DFT results

[r2SCAN] Ni₆Pt₁₂Cu (#148): magnetic moment = 0.46 μB/atom
[r2SCAN+U+rVV10] CsCuMn₂Cl₈ (#147): magnetic moment = 0.67 μB/atom